Calculated properties

orthorhombic Ge2 O8 Si1 Sn1 [Pmmm, no. 47]; MACE-MPA-0+D3(BJ) (machine-learned potential) (remark: doubtful: the cell and its end members may not have kept one structure); excess enthalpy over a mechanical mixture of Pmmm Ge3SiO8 and Pmmm Sn3SiO8: 59.34 meV per atom